N substituting for C (site 3 of 5) in Hf7ZrC8 in C2/m (12.5% N) was studied in PBE, where its DOS near EF (about ±0.4 eV) equals 0.152 states/eV per atom.
Within PBEsol, intermetallic Ru3Pt in Pmm2 is found to have a DOS near EF (about ±0.4 eV) of 1.068 states/eV per atom.
YIn3N4 (yttrium indium nitride) in Pm-3m was studied in revTPSS (remark: doubtful: the average over energy may be far from the value at the Fermi level itself, and can even change the other way), where its DOS near EF (about ±0.4 eV) equals 0.192 states/eV per atom.
Within PBE, P on the N site in Hf2ZrCN in R3m (1 in every 7 substituted) (remark: doubtful: the average over energy may be far from the value at the Fermi level itself, and can even change the other way) is found to have a DOS near EF (about ±0.4 eV) of 0.510 states/eV per atom.
B on the C site (site 1 of 2) in Si2CGe in P3m1 (1 in every 8 substituted) was studied in r²SCAN+rVV10, where its DOS near EF (about ±0.4 eV) equals 0.101 states/eV per atom.
Zr4Al2CN in P-3m1 was studied in PBE, where its DOS near EF (about ±0.4 eV) equals 0.377 states/eV per atom.
Within PBEsol, N substituting for C (next to 6 Nb) in TiNbAlC in P-3m1 (12.5% N) is found to have a DOS near EF (about ±0.4 eV) of 0.339 states/eV per atom.
Pd on the Ni site in intermetallic NiFe in R-3m (1 in every 16 substituted) was studied in r²SCAN, where its DOS near EF (about ±0.4 eV) equals 0.826 states/eV per atom, its spin polarisation in the vicinity of the Fermi level equals -68.26 %, its total spin moment per cell equals 55.34 Bohr magnetons and its maximum atom-resolved spin moment equals 2.873 Bohr magnetons.
MgRuO3 in R3c was studied in r²SCAN, where its DOS near EF (about ±0.4 eV) equals 0.312 states/eV per atom, its spin polarisation in the vicinity of the Fermi level equals -94.00 % and its maximum atom-resolved spin moment equals 1.145 Bohr magnetons.
Within PBE, C substituting for N in rock-salt TiN in Fm-3m (1 in 16) is found to have a DOS near EF (about ±0.4 eV) of 0.403 states/eV per atom.
Within PBEsol, Mn on the Ni site (site 4 of 4) in RuNiSi (ruthenium nickel silicide) in Pm (1 in every 8 substituted) is found to have a DOS near EF (about ±0.4 eV) of 0.706 states/eV per atom, a spin polarisation in the vicinity of the Fermi level of -0.02 %, a total spin moment per cell of 3.167 Bohr magnetons and a maximum atom-resolved spin moment of 2.582 Bohr magnetons.
KLaFeTaO6 in P4mm was studied in PBEsol (remark: not the ground state), where its DOS near EF (about ±0.4 eV) equals 0.301 states/eV per atom, its spin polarisation in the vicinity of the Fermi level equals -46.21 % and its maximum atom-resolved spin moment equals 2.680 Bohr magnetons.
A freestanding sheet of Sn4S5Te3 was studied in PBEsol, where its DOS near EF (about ±0.4 eV) equals 0.200 states/eV per atom.
Hf2Sn2S5Se2Te in P1 was studied in PBE, where its DOS near EF (about ±0.4 eV) equals 0.175 states/eV per atom and its ΔE_mix vs. Cm Sn4S5Se2Te and Cm Hf4S5Se2Te equals 38.45 meV per atom.
Ag in Fm-3m was studied in PBEsol (remark: doubtful), where its DOS near EF (about ±0.4 eV) equals 0.266 states/eV per atom.
A neutral Al-on-Ru antisite in B2 RuAl in Pm-3m (32-atom cell) was studied in PBE, where its DOS near EF (about ±0.4 eV) equals 0.651 states/eV per atom.
Within AM05, a neutral Tl-on-Cr antisite in Cr2Tl in I4/mmm (27-atom cell) is found to have a DOS near EF (about ±0.4 eV) of 0.949 states/eV per atom.
Within LDA, Mn on the Co site in intermetallic CoNi3Al4 in R-3m (1 in every 4 substituted) is found to have a DOS near EF (about ±0.4 eV) of 0.542 states/eV per atom.
Ta2Nb2CN3 in P3m1 was studied in PBE, where its DOS near EF (about ±0.4 eV) equals 0.329 states/eV per atom.
A neutral vacant Al site in AlBSb2 in R3m (28-atom supercell) was studied in r²SCAN+D4, where its DOS near EF (about ±0.4 eV) equals 0.189 states/eV per atom.
A neutral Fe vacancy in FeI2 in P-3m1 (24-atom cell) was studied in r²SCAN+rVV10, where its DOS near EF (about ±0.4 eV) equals 0.674 states/eV per atom, its spin polarisation in the vicinity of the Fermi level equals -20.22 %, its total spin moment per cell equals 2.535 Bohr magnetons and its maximum atom-resolved spin moment equals 3.677 Bohr magnetons.
Within PBE, Ga on the Si site (next to 3 Si and 1 Sn) in Si2GeSn in P3m1 (5.56% Ga-doped) is found to have a DOS near EF (about ±0.4 eV) of 0.114 states/eV per atom.
Within r²SCAN+rVV10, a neutral Ti-on-Al antisite in γ-TiAl in P4/mmm (32-atom cell) is found to have a DOS near EF (about ±0.4 eV) of 0.869 states/eV per atom.
Within WC, Bi on the Ti site in Ti2HfCN2 in Immm (25% Bi-doped) is found to have a DOS near EF (about ±0.4 eV) of 0.375 states/eV per atom.
Within PBEsol, Ti5C2N3 in C2/m is found to have a DOS near EF (about ±0.4 eV) of 0.328 states/eV per atom.
HfTiN in Cmmm was studied in r²SCAN, where its DOS near EF (about ±0.4 eV) equals 0.427 states/eV per atom.
Sb substituting for Sn (site 2 of 2) in SnGeSi3 in R3m (1 in 6) was studied in LDA (remark: doubtful), where its DOS near EF (about ±0.4 eV) equals 0.146 states/eV per atom.
A neutral B vacancy in AlB2-type MnB2 in P6/mmm (24-atom cell) was studied in PBE, where its DOS near EF (about ±0.4 eV) equals 0.335 states/eV per atom, its total spin moment per cell equals 0.000 Bohr magnetons and its maximum atom-resolved spin moment equals 2.211 Bohr magnetons.
Within PBE, a neutral vacant N site (site 4 of 4) in WMoN2 (tungsten molybdenum nitride) in P3m1 (-2% biaxial strain in the (0001) plane, 32-atom supercell) is found to have a DOS near EF (about ±0.4 eV) of 0.379 states/eV per atom.
Within LDA, a neutral vacant Ag site (site 2 of 2) in intermetallic Ag3Cu3Sn2 in Pmm2 ((100) biaxial strain ε = -0.75% (indexed on the ordered crystal's axes), 32 atoms per cell) is found to have a DOS near EF (about ±0.4 eV) of 0.266 states/eV per atom.
A neutral vacant P site in InGaPSb in P3m1 (36-atom supercell) was studied in PBE, where its DOS near EF (about ±0.4 eV) equals 0.203 states/eV per atom.
A neutral Nb antisite on the Zr site in ZrNbC2 (zirconium niobium carbide) in R-3m (28-atom supercell) was studied in PBE, where its DOS near EF (about ±0.4 eV) equals 0.324 states/eV per atom.